crystal & space group & method & result \\
\hline
Li2RaSi2 & I4/mmm & r2SCAN meta-GGA & magnetic moment 0.00 μB per atom \\
S₂O₃Cl₄ & P1 & r2SCAN+D4 & formation energy -0.71 eV per atom \\